Calculated properties

Cs2TiBr6 (Fm-3m) by GGA-PBE => net magnetic moment 0.00 μB/atom